- Pd2MgSb (Fm-3m): r2SCAN+rVV10 energy of formation -0.6 eV/atom
- Al3YS6 (P4/ncc): HSE computed band gap 4.0 eV
- InAgZr (Pnma): r²SCAN net moment 0.0 μB/atom
- Sc2Ca2O5 (R-3m): r2SCAN+rVV10 energy of formation -3.5 eV/atom